crystal, space group, system, method, remark, result
the second transition state in the aqueous cleavage of the Si-Si bond of Si(OH)-Si under the dimer of a nine-atom cage cut from Si(100) and capped with H (a cluster model of silicon) by OH⁻, -, "3 further explicit waters, etchant at 1 mol/L, associative path; at this point: Si-Si breaks", ωB97M-V/SMD//B3LYP-D4, -, bond order (Wiberg) of the Si–Si linkage to the departing fragment 0.32; partial charge on the central Si from IAO population analysis 0.98 e; IAO charge q(Si) of the leaving atom -0.24 e
[Ga(N2H5)(OH)(H2O)4]3+ in water, -, "octahedral, singlet, ligand bound by 1 amine N, protonated at amine N; ligand, in any protonation state: hydrazine", B3LYP-D4/C-PCM with no outer waters, -, Ga–N coordination bond length for the ligand's amine group 2.159 angstrom; Ga–O(hydroxide) bond distance 1.868 angstrom; shortest Ga–OH2 bond length 2.025 angstrom; longest Ga–O(H2O) bond 2.040 angstrom
bare Mo(110) slab, -, "C atom (in C6H5CoO; bonded to O and Co, and to 3 Mo of the surface) of the adsorbed product of the step CoCp(CO)2 → Co(C5H5)(CO)* + CO*, at a coverage of 0.89/nm²", r2SCAN ΔSCF on r2SCAN+rVV10 geometries, "its lab check passed, but had no case like this; the product may have lower forms", C 1s XPS peak position on a Fermi-referenced binding-energy scale calibrated with one measured line 284.40 eV
the gas-phase reaction SbCl2(SMe) → SbCl2 + SMe, -, -, CCSD(T)//PBE0-D3(BJ), not checked against measurements, bond dissociation enthalpy at 298 K 244.0 kJ/mol
gas-phase dissociative electron attachment e⁻ + AlMe2 → AlMe + CH3⁻, -, -, B2GP-PLYP-D3(BJ)//ωB97X-D3(BJ), not checked against measurements, "Eth (thermochemical, 0 K) 1.90 eV"
gas-phase reaction GeCl2(thf) → GeCl2 + THF, -, thf: tetrahydrofuran, a collision-limit estimate on ωB97M(2)//PBE0-D3(BJ), not checked against measurements, log₁₀ of the upper-bound high-pressure-limit rate coefficient in s⁻¹ at 200 °C 9.7; log₁₀ of the upper-bound high-pressure-limit rate coefficient in s⁻¹ at 300 °C 11.2; log₁₀ of the upper-bound high-pressure-limit rate coefficient in s⁻¹ at 400 °C 12.3
amorphous SiO2 with 4.1 OH/nm², -, "reaction O-[C4H12NSi]* + TiCl4 → O-TiCl3* + [C4H12NSi]Cl at a full inhibitor layer of bis(dimethylamino)dimethylsilane (bound by SiMe2(NMe2)2 + H* → SiC4H12N* + C2H7N; 2.1 per nm²), lateral cell area: 1.45 nm²", r2SCAN+rVV10, not checked against measurements; one patch of a glass that a learned potential made; the slab has a lower form, ΔETS (vs. separated reactants) 0.98 eV; activation energy Ea referenced to the adsorbed state 1.67 eV; energy change of reaction from isolated reactants to adsorbed products 0.16 eV; reaction energy between isolated reactants and isolated products 0.12 eV
titanium monosilicide, No. 62, Si_{i}, RPBE + defect scattering theory, "not checked against measurements; only the initial slope, as a whole at.% may add far less", direction-averaged residual resistivity per atomic percent in the dilute limit 112 μΩ cm per at.%
gaseous GaH2Me, -, name: dihydrido(methyl)gallium, ωB97M-V without VV10//ωB97X-D3(BJ), not checked against measurements, mean electronic polarisability at zero frequency 6.68 Å^3
acetone adsorbed on bare anatase TiO2(101), -, "coverage 0.86 per nm², intact", r2SCAN+rVV10, -, "shortest O(adsorbate)-Ti(surface) bond length 2.16 angstrom; largest adsorption-induced change in C-C bond length -0.018 angstrom; largest C-O bond length change, adsorbed minus free molecule 0.017 angstrom"
C2/m β-Ga2O3 with 4.17% Ti-for-Ga substitution (1.6×10²¹ dopants per cm³), -, "ordered neutral dopants, site CN = 6 (O neighbors), undoped-host lattice (r2SCAN), site sym. m, w/o SOC", r²SCAN, not checked against measurements, computed Eg (undoped host) 2.964 eV
gas-phase dissociative ionization e⁻ + AlCl(OEt) → AlCl + OEt⁺ (rearranged) + 2 e⁻, -, -, r2SCAN-D4//ωB97X-D3(BJ), not checked against measurements, "Eth (thermochemical, 0 K) 9.35 eV"
gaseous W(OMe)4, -, name: tetramethoxotungsten, binary-encounter-Bethe (BEB) theory on Hartree-Fock orbitals with an ωB97M-V threshold, not checked against measurements; its ionization threshold is unsure; Hartree-Fock's electronic state may differ from DFT's, total electron-impact ionization cross section at 50 eV 20.0 Å²; total electron-impact ionization cross section at 70 eV 21.8 Å²; total electron-impact ionization cross section at 100 eV 21.8 Å²; total electron-impact ionization cross section at 200 eV 18.0 Å²; total electron-impact ionization cross section at 500 eV 10.9 Å²; total electron-impact ionization cross section at 1000 eV 6.69 Å²
ordered Hf0.5Zr0.5O2, No. 7, "V_{Zr}, total spin moment of 1 μB in the -1 charge state and 0 μB in the -2 charge state", HSE06, such energies were too low in their lab check, classical (Franck-Condon) emission energy for radiative electron capture at charge -1 2.16 eV; vertical photoionization energy for electron emission from charge state -2 5.24 eV
"aqueous conversion of [Ce(C2H5NO2)(OH)(H2O)5]³⁺ (distorted dodecahedral, singlet, ligand bound by 2 carboxyl O, protonated at amine N) to [Ce(C2H5NO2)(OH)(H2O)6]³⁺ (dodecahedral, singlet, ligand bound by 1 carboxyl O, protonated at amine N)", -, "balanced by liquid water; ligand, in any protonation state: glycinate", PBE0-D3(BJ)/SMD//B3LYP-D4 with no outer waters, not checked against measurements, standard Gibbs energy change at 25 °C 7.7 kJ/mol
reaction WOCl4(g) + 5/3 Si3H8(g) → WSi2(s) + 2 SiCl2(g) + SiO(g) + 20/3 H2(g), -, -, ωB97M(2) with measured sublimation enthalpies and rev-vdW-DF2's formation energy of the solid, the same calculation in ωB97M-V missed its lab check, reaction enthalpy at 298 K 0.25 eV
"TiN (100), bare", -, "reaction [C5H7O2]* + Ru(EtCp)(dmpd) → dmpd* + [C5H7O2]Ru(EtCp)* (Ru(EtCp)(dmpd) = (2,4-dimethylpentadienyl)(ethylcyclopentadienyl)ruthenium) at a full inhibitor layer of acetylacetone (enol) (bound by Hacac → C5H7O2* + ½ H2; 3.4 per nm²), in-plane cell area 1.78 nm², pressure of the gas 10 Pa", transition-state theory on rev-vdW-DF2//r2SCAN+rVV10, "not checked against measurements; from a constrained structure, not a true saddle; its electronic state is in doubt; the final products' energy is unknown; with estimated vibrations", "log10 of net reaction events per site per second at 150 °C, disregarding competing reactions -76.3; log10 of net reaction events per site per second at 250 °C, disregarding competing reactions -62.0; log10 of net reaction events per site per second at 350 °C, disregarding competing reactions -52.3"
HF-aided reaction of Si(OH)3-N(SiH3)2 (SiN cluster model) with liquid water to break the Si-N bond, -, "3 extra explicit H2O, [etchant] = 1 M, associative pathway", ωB97M-V/SMD//B3LYP-D4, "this method missed its lab check; in ωB97M-V/SMD it lies below a neighboring minimum, so is no barrier from that side", Gibbs free energy of TS2 (Si–N bond cleavage with H transfer) relative to the separated reactants at 25 °C 48.6 kJ/mol
CuAu-I ordered InGaAs2, P-4m2, "vacancy of As next to interstitial H, In and Ga in alternate (001) planes (the real alloy is mostly random), charge 0, Cs symmetry", RPBE at r2SCAN's lattice, the structure may be metastable in r2SCAN, length of the H–Ga bond at the defect center in a supercell of 64 lattice sites with single-k-point sampling 1.587 angstrom
gas-phase reaction Ir(EtCp)(chd) → Ir(EtCp) + chd, -, "chd: 1,3-cyclohexadiene", a collision-limit estimate on ωB97M-V//PBE0-D3(BJ) with Lindemann falloff, not checked against measurements; the products need a change of spin, "upper bound on the rate constant as log10(k/s⁻¹), 300 °C, 100 Pa N2 -19.7"
the gas-phase dissociative electron attachment e⁻ + Co(allyl) → Co⁻ + allyl, -, -, ωB97M-V//ωB97X-D3(BJ), not checked against measurements, "Eth (thermochemical, 0 K) 0.97 eV"
LuCu2, No. 74, "r²SCAN geometry, a < b < c setting", r2SCAN+SOC + Boltzmann transport with a constant relaxation time, the same calculation in r2SCAN missed its lab check on Hall coefficients for a constant mean free path, ordinary Hall effect (OHE) coefficient in a weak a-axis magnetic field at 295 K (negative for electrons) -0.318 ×10⁻¹⁰ m³/C; low-field Hall coefficient R0 for H ∥ b at T = 295 K 0.051 ×10⁻¹⁰ m³/C; normal Hall coefficient at 295 K in a weak magnetic field parallel to c (negative for n-type conduction) 1.52 ×10⁻¹⁰ m³/C; direction-averaged initial slope dρ_H/dB of the ordinary Hall resistivity at 295 K (negative if electron-like) 0.417 ×10⁻¹⁰ m³/C
gas-phase reaction SiI3OC(CH3)(CHC(CH3)(O)) → SiI2OC(CH3)(CHC(CH3)(O)) + I, -, -, r2SCAN+rVV10//PBE0-D3(BJ), -, reaction enthalpy ΔrH at T = 298 K 129.8 kJ/mol
amorphous InGaZnO4 of low density (4.75 g/cm³), -, "O atom (bonded to 1 In, 1 Ga and 1 Zn at 1.84 to 2.14 Å), defect-free, quenched sample 1", HSE06 on r2SCAN geometries, such values missed their lab check; a learned potential made the glass, oxygen-17 quadrupolar coupling C_Q 4.22 MHz